First-principles data

Bi2Ca5O2 [P4/mmm, No. 123], +1.2% (001) biaxial strain by GW (G0W0@HSE06) => calculated direct band gap 2.119 eV, median of the energy distribution of optical transitions 5.189 eV
TlSe-type InGaSe2 [I4/mcm], +0.8% uniaxial strain along [110] by HSE06 => calculated direct band gap 0.344 eV, energy difference ΔE with respect to the unstrained lattice 0.166 meV atom⁻¹, uniaxial stress σ (positive in tension) 0.254 GPa
Be3Pb3S2Se4 [Cm, No. 8], [010] axis strained uniaxially by +0.75% by TASK => calculated direct band gap 2.482 eV
Mg2MoO5 [Cmcm], at 5 GPa by TASK => calculated direct band gap 2.628 eV
Al2B6N5P3 [P3m1] by r2SCAN => calculated direct band gap 1.208 eV
Sc2Ca3O6 [I4/mmm, No. 139], with the lattice vectors of Ca3Ga2O6 by HSE06 => calculated direct band gap 4.515 eV
SnTeSe4 [C2/m, No. 12] by HSE03 => calculated direct band gap 0.849 eV, directional harmonic mean hole mass ⟨1/m_h*⟩⁻¹ 0.406 m_0
C7H11NO5 [P-1, No. 2] by vdW-DF3-opt2 => calculated direct band gap 2.737 eV